First-principles data

Ru2VSi (Fm-3m) by r²SCAN => volume 13 Å³ per atom
HgBaO2 (P6_3/mmc) by HSE => calculated band gap 4.0 eV